| Formula | Space group | System | Method | Remark | Result |
|---|---|---|---|---|---|
| single F atom inserted into amorphous TaC | - | average over simulation cells, zero-point energy not included | DFT (r2SCAN) | not checked against measurements; the glass itself settled at a site, which makes this unsure; a most stable site has a host atom moved to another place, and a lower one may have been missed; a site's energy may be too low, if the glass itself settled; a learned potential made the glass | solution energy at the most stable site (per atom, from F2 gas) -4.12 eV |
| alpha-Al2O3 | - | complex of a silicon dopant on an aluminum site and a silicon dopant on an aluminum site (SiAl–SiAl), charge -1, spin 1/2, about C3 symmetry, nucleus: O with 4 Al at 1.87 to 1.98 Å, 2.69 Å from the atom with the most spin, mean of 3 alike | r2SCAN on HSE06 geometries | this charge is never the stable one | quadrupole coupling eQVzz/h of ¹⁷O 2.18 MHz; net spin on the atom (in its Voronoi cell) 0.064 electrons |
| h-BN-like Zn0.67Mg0.33O with 4.17% La and 2.08% compensating vacancies on the cation sublattice, constrained to be planar | - | zero pressure, one Zn29Mg16La2O48 SQS | r2SCAN+rVV10 | - | effective coordination number of Zn 4.5; mean bond length of Zn 2.034 Å; effective coordination number of Mg 4.7; mean bond length of Mg 2.030 Å; effective coordination number of La 4.9; mean bond length of La 2.307 Å |
| gaseous Cr(CO)3(PF3) | - | name: tricarbonyl(trifluorophosphine)chromium | ωB97M-V//ωB97X-D3(BJ) | not checked against measurements | adiabatic electron affinity 1.82 eV |
| H3O⁺-assisted Si–O bond cleavage by H3PO4 in the low-k organosilicate cluster model Si(CH3)(OH)2-OSi(OH)3 in aqueous solution | - | 1 M pre-complexed etchant, +3 explicit H2O, associative route | ωB97M-V/SMD//B3LYP-D4 | this method missed its lab check | gas-phase electronic part of the Gibbs energy barrier at 25 °C -13.1 kJ/mol; continuum solvation part of the Gibbs energy barrier at 25 °C 14.2 kJ/mol; zero-point part of the Gibbs energy barrier at 25 °C 16.6 kJ/mol; thermal enthalpy part of the Gibbs energy barrier at 25 °C -1.5 kJ/mol; entropic (-TΔS) part of the Gibbs energy barrier at 25 °C 62.4 kJ/mol |
| Mg substituting for Sc at the Σ5 (310)[001] symmetric tilt grain boundary in L1_2-Al3Sc | - | 1 solute atom per 1.06 nm² | RPBE | not checked against measurements | Rice-Wang change in the work of separation per solute atom (negative if embrittling) (solute at its most stable site on either fracture surface) -0.40 eV |
| bare hexagonal La2O3(0001) | - | ordered monolayer of the carboxylic acid C11H5F17O2 (R-COOH → RCOO* + H*, R = 1H,1H,2H,2H-perfluorodecyl, H* on a surface anion), Γ = 3.74 molecules nm⁻², 2/cell | BEEF-vdW on rev-vdW-DF2 geometries | not checked against measurements; includes a rearrangement of the surface | reaction energy per molecule (from the uncoated surface and the gas, negative if favourable) -2.67 eV |
| ordered Hf0.5Zr0.5O2 | Pc | complex of a fluorine dopant on an oxygen site and a nitrogen dopant on an oxygen site (FO–NO), polar orthorhombic phase, Hf and Zr in alternate (001) planes, charge -1, spin 1/2, on the O site with 1 Hf and 2 Zr at a mean 2.11 Å and the O site with 2 Hf and 2 Zr at a mean 2.19 Å, about C1 symmetry, nucleus: Zr with 7 O at 2.08 to 2.21 Å, 3.31 Å from the atom with the most spin | DD-PBE0 on HSE06 geometries | not checked against measurements | quadrupole coupling eQVzz/h of ⁹¹Zr 11.9 MHz |
| aqueous [Ce(C6H5O7)(OH)(H2O)4] | - | square antiprismatic, singlet, ligand bound by 1 alcohol O and 2 carboxyl O, protonated at carboxyl O; ligand, in any protonation state: citrate | B3LYP-D4/C-PCM with no outer waters | - | O-H bond length of the most positive H 0.971 Å; zero-point energy 586.5 kJ/mol; coordination number of Ce 8 |
| silicon-rich hydrogenated amorphous silicon nitride (SiN:H) with 13% H (modelled as Si52N56H16) | - | reaction Si-N + HCl → Si-Cl + H-N of one molecule with one Si-N bond, at one 1.73 Å bond picked as typical, with the attacked Si bonded to 1 H, 2 N and 1 Si, and the leaving N to 3 Si at angles of 108° and 127° to the bond | PBE0-D3(BJ) on r2SCAN+rVV10 geometries | barely checked against measurements; the glass is a bond-switching model; probably about 0.2 eV too low, to judge by coupled cluster on molecules; the highest of 2 saddles; the attacked bond doesn't fully break; a higher saddle may lie on the way | transition-state energy (relative to the free gas and the empty glass) 1.17 eV; activation barrier (from the molecule's lowest state beside the bond) 1.67 eV |
| amorphous InGaZnO_x (In/Ga/Zn molar ratio 5/1/3) | - | O atom (bonded to 3 In and 1 Zn; 3.10 Å from the defect) at an O vacancy holding one H (charge -1; as H on metal; the missing O was bonded to 2 In, 1 Ga and 1 Zn; nearest metals Ga at 1.8 Å, In at 2.1 Å, In at 2.2 Å, Zn at 2.2 Å and In at 3.5 Å) | LAK on r2SCAN geometries | such values missed their lab check; a learned potential made the glass; it may ionize in a larger cell; metals trap two of the electrons, and in HSE06 such forms are almost never as stable as charge +1 | quadrupole coupling C_Q of ¹⁷O -1.69 MHz |
| I adsorbed on clean ZrN(100), coverage 2.4 nm⁻² | - | reaction 1/2 I2(g) → I(surface), surface area of 0.84 nm² per cell | RPBE//r2SCAN+rVV10 | not checked against measurements | mean reaction energy (from zero up to this coverage) -1.95 eV; mean reaction energy (from 1.2 per nm² up to this coverage) -1.76 eV |
| W(CH3)6(g) + 6 HCOOH(g) → W(s) + 12 CO(g) + 15 H2(g) | - | - | r2SCAN+rVV10//rev-vdW-DF2 | this method missed its lab check, putting depositions too far uphill | electronic reaction energy 15.83 eV; reaction free energy with each gas at 1 bar (200 °C) -0.11 eV; reaction free energy with each gas at 1 bar (300 °C) -2.74 eV; reaction free energy with each gas at 1 bar (400 °C) -5.38 eV |
| AlF3* on Pt(111) | - | - | RPBE//rev-vdW-DF2 | the same calculation in rev-vdW-DF2 missed its lab check on binding energies | harmonic free energy of adsorption at 10 Pa (200 °C) 0.82 eV; harmonic free energy of adsorption at 10 Pa (300 °C) 1.05 eV; harmonic free energy of adsorption at 10 Pa (400 °C) 1.28 eV |
| amorphous InGaZnO_x (In/Ga/Zn molar ratio 2/3/1) | - | O atom (neighbours Ga at 2.01 Å (which has 4 O), Zn at 2.07 Å (4 O), In at 2.18 Å (4 O), In at 2.25 Å (6 O); 1.93 Å from the defect) at an O vacancy with one H 4.2 Å away (charge -1; as H on metal; the missing O was bonded to 2 In and 2 Ga; the metals nearest to the vacant site are In at 1.6 Å, Zn at 1.8 Å, Ga at 1.9 Å, Ga at 3.1 Å and Ga at 3.6 Å) | HSE06 on r2SCAN geometries | such values missed their lab check; a learned potential made the glass; it may ionize in a larger cell; metals trap two of the electrons, and in HSE06 such forms are almost never as stable as charge +1 | quadrupole coupling C_Q of ¹⁷O 2.54 MHz; field-gradient asymmetry η 0.19 |
| Al | Fm-3m | Mo_Al-N_i pair, supercell of 108 sites, pair distance 3.50 Å, 2 shared host neighbours, N with 4 neighbouring Al | PBEsol on rescaled r2SCAN geometries | not checked against measurements; the interaction reaches far, so further shells and periodic images may matter; may not be converged with the k-mesh | binding energy (positive if they attract) -0.112 eV |